Computed values

DFT (r2SCAN) run on MoTiC (P3m1, #156) finished: energy of formation = -0.6 eV per atom
DFT (r2SCAN) run on chalcopyrite TlCuTe2 finished: energy of formation = -0.2 eV per atom [observed: TlCuTe2 (phase not stated): formation enthalpy -72.6 kJ/mol (298 K, EMF)]
DFT (PBEsol) run on MoNbN (P3m1, #156) finished: energy of formation = -0.6 eV per atom
DFT (PBEsol) run on TaRb3O8 (I-42m, #121) finished: energy of formation = -1.5 eV per atom
PET-OMat-S (machine-learned potential) run on Mo2Ti (I4/mmm, #139) finished: energy of formation = -0.1 eV per atom
PET-OMAD-S (machine-learned potential) run on ordered CsI0.25Br0.75 (Im-3m, #229) finished: energy of formation = -1.8 eV per atom
DFT (PBE) run on W2Ta (P-3m1, #164) finished: energy of formation = -0.1 eV per atom
DFT (PBE) run on beta-cristobalite silicon dioxide (I-42d, #122) (remark: doubtful: it includes the strain energy of another functional's geometry) finished: energy of formation = -2.8 eV per atom [observed: SiO2 (amorphous, vitreous): formation enthalpy -903.49 kJ/mol (298 K)]
PW91 run on zinc(II) selenide (ZnSe) finished: energy of formation = -0.7 eV per atom [observed: formation enthalpy -157.8 kJ/mol (α, 298.15 K, second-law evaluation, uncertainty 13, torsion-effusion vapour pressure)]
DFT (PBEsol) run on AlCuPt2 (I-4m2, #119) finished: energy of formation = -0.5 eV per atom
DFT (PBEsol) run on beryllium sulphate (BeSO4) (I-4, #82) finished: energy of formation = -2.0 eV per atom [observed: formation enthalpy -2.0818 eV/atom (α, 298 K)]
DFT (PBEsol) run on RuMg (P-6m2) finished: energy of formation = 0.2 eV per atom
DFT (PBEsol) run on Sc2Fe (I4/mcm) finished: energy of formation = -0.1 eV per atom
DFT (r2SCAN) run on InTaS2 (P-6m2, #187) finished: energy of formation = -1.0 eV per atom
DFT (PBEsol) run on CuPdAuIn (P3m1, #156) finished: energy of formation = 0.0 eV per atom
DFT (PBEsol) run on PbCd2S3 (I-4m2, #119) finished: energy of formation = -0.5 eV per atom
DFT (PBEsol) run on TaMoC2 (P-6m2) finished: energy of formation = -0.2 eV per atom
PET-OMAD-S (machine-learned potential) run on InAl2As3 (P3m1) finished: energy of formation = -0.3 eV per atom
DFT (PBEsol) run on BaAuAs (P-6m2, #187) finished: energy of formation = -0.9 eV per atom
DFT-LDA run on AlScYN3 (P3m1, #156) (remark: doubtful: it includes the strain energy of another functional's geometry) finished: energy of formation = -1.9 eV per atom
DFT (r2SCAN) run on A15 trimolybdenum silicide finished: energy of formation = -0.3 eV per atom [observed: formation enthalpy -116.5 kJ/mol (cubic)]
PET-OMAD-S (machine-learned potential) run on AlTa2Ti (P4/mmm, #123) finished: energy of formation = -0.1 eV per atom
DFT (r2SCAN) run on Al5CuTaW (P4/mmm, #123) finished: energy of formation = -0.2 eV per atom
DFT (r2SCAN) run on AuLaGe (P6_3mc, #186) finished: energy of formation = -1.0 eV per atom
PET-MAD-S 1.6 (machine-learned potential) run on PdCu2H2 (I4/mmm, #139) finished: energy of formation = 0.1 eV per atom
DFT (r2SCAN) run on TaCoNiAl (P4mm) finished: energy of formation = -0.4 eV per atom
PET-OMAD-S (machine-learned potential) run on ordered Mg0.5Hg0.5S (P-4m2, #115) finished: energy of formation = -0.8 eV per atom
DFT (r2SCAN) run on ordered Sn0.5Si0.5O2 (Cmmm, #65) finished: energy of formation = -2.3 eV per atom
PET-OMat-S (machine-learned potential) run on NbHfN (P4/nmm, #129) finished: energy of formation = -1.2 eV per atom
PW91 run on CuSrP (P6_3/mmc, #194) (remark: doubtful: it includes the strain energy of another functional's geometry) finished: energy of formation = -0.9 eV per atom
AM05 run on Sn3Ag (I4/mmm, #139) finished: energy of formation = 0.1 eV per atom
DFT (PBEsol) run on ordered Hf0.5Zr0.5N (P4/mmm, #123) finished: energy of formation = -1.9 eV per atom